Computed values

## Rh (Fm-3m, no. 225), randomly placed P atoms on Rh sites, 12.0 for every 100 atomic sites of the perfect crystal
r2SCAN on PBEsol geometries results
remark: many defects may have changed form on relaxing
N(EF): 1.1 states/(eV atom)

## Ti5Si3 in the amorphous state, melt-and-quench method
GGA-PBEsol results
remark: a learned potential made the glass
electronic density of states at the Fermi energy: 0.88 states/(eV atom)
energy above the P63/mcm crystal: 0.278 eV/atom

## Al3Sc (Pm-3m), free-standing 1.18 nm thick (111) film, 5 atomic layers, with 3.5 O atoms/nm² adsorbed in an ordered layer on the top face
r²SCAN results
density of states at the Fermi energy per conductor atom: 0.335 states/(eV atom)

## RuAl (Pm-3m), free-standing 0.43 nm thick (111) film, 5 atomic layers, both faces Al-terminated
PBEsol on rescaled r2SCAN geometries results
remark: functionals differ widely on its moments
N(EF): 0.857 states/(eV atom)